Calculated properties

crystal, space group, system, method, remark, γ_surf [J/m^2]
V4W3, I4/mmm, "(001) slab, 10.6 Å thick layer", PET-OMAD-S (machine-learned potential), -, 3.8
TiTaPtAl3, Amm2, "(110) slab, 8.2 Å thick layer", hybrid DFT (HSE06), doubtful: it includes the strain energy of another functional's geometry, 2.2
RbSrCl2Br, P4/mbm, "(100) slab, 7.6 Å thick layer", WC, doubtful: it includes the strain energy of another functional's geometry, 0.2
HfZrTa2Si2, I4mm, "(100) slab, 5.7 Å thick layer", rev-vdW-DF2, doubtful: it includes the strain energy of another functional's geometry, 2.7
K2ZrF6, C2/c, "(010) slab, 11.4 Å thick layer", TM, doubtful: it includes the strain energy of another functional's geometry, 0.4
Sc2NiGa, P4/mmm, "(110) surface, 6.8 Å film", PET-OMat-S (machine-learned potential), -, 1.2
Au2SbTe, R-3m, "(11-20) slab, 6.1 Å thick layer", MACE-MPA-0 (machine-learned potential), -, 0.4
SrPdSb, P-6m2, "(11-20) surface, 4.5 Å film", DFT (PBEsol), -, 0.9
Na2CN2, C2/m, "(100) slab, 9.5 Å thick layer", DFT (LDA), doubtful: it includes the strain energy of another functional's geometry, 0.7
CoNi2Te2, Ibam, "(110) slab, 10.3 Å thick layer", DFT (PBEsol), -, 1.2
AgSbTe2, C2/m, "(010) slab, 8.6 Å thick layer", PET-OMat-S (machine-learned potential), -, 0.2
CaF2-type PtAl2, -, "(311) slab, 3.6 Å thick layer", hybrid DFT (HSE06), doubtful: it includes the strain energy of another functional's geometry, 1.8
Sr2GdO4, Pbam, "(100) surface, 6.1 Å film", hybrid DFT (HSE06), doubtful: it includes the strain energy of another functional's geometry, 1.3
AuAg4Zn4, I4/mmm, "(110) surface, 12.4 Å film", AM05, doubtful: it includes the strain energy of another functional's geometry, 1.3
GeSb2Se2Te2, R-3m, "(10-11) slab, 10.6 Å thick layer", DFT (PBEsol), -, 0.3
SrZnO2, P3121, "(10-10) slab, 6.5 Å thick layer", rigid-ion Morse (force field), -, 1.1